Computed values

A free-standing (111) slab, 1.83 nm thick, of titanium nitride in Fm$\bar{3}$m (conduction along [10$\bar{1}$] at 300 K, 15 layers of atoms, each face ending in titanium) was studied in RPBE on rescaled r2SCAN geometries (remark: not checked against measurements), where its ballistic conductance per unit width equals 14.6 G₀/nm, its ballistic conductance normalised to cross-sectional area equals 0.611 ×10¹⁵ S/m², its ballistic G/A as a fraction of the bulk value equals 0.497, its conductivity ratio σ/σ$_{bulk}$ assuming equal, constant relaxation times equals 0.264 and its G↑/(G↑ + G↓) in the ballistic limit (↑ = majority spin) equals 44 %.
Within r2SCAN with spin–orbit coupling + Boltzmann transport with a constant mean free path, copper ditelluride in Pa$\bar{3}$ (at the r2SCAN equilibrium geometry) (remark: not checked against measurements) is found to have a transverse orbital magnetoresistance ratio averaged over three axes for field times mean free path of 100 T nm of 1.7 %, a transverse orbital magnetoresistance ratio averaged over three axes for field times mean free path of 1000 T nm of 51 %, an orbital Δρ/ρ (B ∥ I, three-axis average, Bℓ = 100 T nm) of 0.61 % and an orbital Δρ/ρ (B ∥ I, three-axis average, Bℓ = 1000 T nm) of 7.8 %.